Simulation summary

orthorhombic ordered CdSe<sub>0.5</sub>Te<sub>0.5</sub> [Pmm2, No. 25] was studied in BEEF-vdW, where its atomic volume equals 33.8 Å3/atom.

trigonal HfNi<sub>2</sub>P<sub>2</sub> [P-3m1, No. 164] (same cell size and shape as TaNi<sub>2</sub>P<sub>2</sub>) was studied in PBEsol, where its resistivity ρ at 300 K equals 19.2 micro-ohm cm.